Computed values

Calculations on Sn2Ge2Hf3SiO16 [Pmm2] with DFT-PBEsol yield an avg. distance from Hf to its 6 NNs of 2.062 Å.
With DFT-PBEsol, we obtain for SnGeHfSiO8 [Imm2, #44] an avg. distance from Hf to its 6 NNs of 2.054 Å.
Calculations on Hf2TiC3 [Immm, #71] with DFT-PBEsol yield an avg. distance from Hf to its 6 NNs of 2.270 Å.
Calculations on ordered Hf0.5Zr0.25Ti0.25O2 [P2/m, #10] with DFT-PBEsol yield an avg. distance from Hf to its 6 NNs of 2.082 Å.
Calculations on ordered Hf0.5Zr0.5Ge2SiO8 [C2/m, #12] with DFT-PBEsol yield an avg. distance from Hf to its 6 NNs of 2.040 Å and an avg. distance from Zr to its 6 NNs of 2.056 Å.
With DFT-PBEsol, we obtain for ordered Zr0.5Hf0.25Ti0.25O2 [Immm, #71] an avg. distance from Hf to its 6 NNs of 2.075 Å.
Calculations on Sr3SnHfTiO9 [Amm2, #38] with DFT-PBEsol yield an avg. distance from Hf to its 6 NNs of 2.040 Å.
With DFT-PBE, we obtain for HfSiO4 [P21/c, #14] an avg. distance from Hf to its 6 NNs of 2.077 Å.
Calculations on Hf2Ti3MoN6 [Cm, #8] with DFT-PBEsol yield an avg. distance from Hf to its 6 NNs of 2.188 Å.
Calculations on ordered CaHf0.5Zr0.5Te3 [P21/c, #14] with DFT-PBEsol yield an avg. distance from Hf to its 6 NNs of 2.856 Å and an avg. distance from Zr to its 6 NNs of 2.870 Å.
With DFT-PBEsol, we obtain for HfGeO4 [C2/m, #12] an avg. distance from Hf to its 6 NNs of 2.082 Å.
Calculations on Hf5ZrCN5 [Cm, #8] with DFT (r2SCAN) yield an avg. distance from Hf to its 6 NNs of 2.267 Å and an avg. distance from Zr to its 6 NNs of 2.307 Å.
Calculations on HfTi2N3 [C2/c] with DFT-PBEsol yield an avg. distance from Hf to its 6 NNs of 2.178 Å.
With DFT-PBE, we obtain for Sr4HfZrO8 [P2/m] an avg. distance from Hf to its 6 NNs of 2.142 Å and an avg. distance from Zr to its 6 NNs of 2.156 Å.
With DFT-PBEsol, we obtain for HfZrTi2VN5 [Imm2] an avg. distance from Hf to its 6 NNs of 2.178 Å.
With DFT (r2SCAN), we obtain for HfTiMoN3 [Pm, #6] an avg. distance from Hf to its 6 NNs of 2.184 Å.
With DFT-PBEsol, we obtain for Pb4HfSnSb2O13 [Cm, #8] an avg. distance from Hf to its 6 NNs of 2.066 Å and an avg. distance from Sn to its 6 NNs of 2.072 Å.